DFT results

Calculations on Hf on the Al site complexed with Zr on the Al site (Hf_Al–Zr_Al) in wurtzite AlN (charge -1, spin 1/2, about Cs symmetry, nucleus: Al with 4 N at 1.83 to 1.90 Å, 3.22 Å from the atom with the most spin, mean of 2 alike) with r²SCAN on HSE06 geometries yield a ²⁷Al quadrupolar coupling constant of -3.38 MHz and a spin-up minus spin-down electron count in the atom's Voronoi cell of 0.005 electrons. Calculations on Cl on O's site next to Hf on Al's site in alpha-Al2O3 in R-3c (charge +1, spin 1/2, about C1 symmetry, nucleus: Al with 6 O at 1.81 to 1.99 Å, 3.19 Å from the atom with the most spin) with r²SCAN on HSE06 geometries yield a ²⁷Al quadrupolar coupling constant of -3.70 MHz and a spin-up minus spin-down electron count in the atom's Voronoi cell of 0.005 electrons.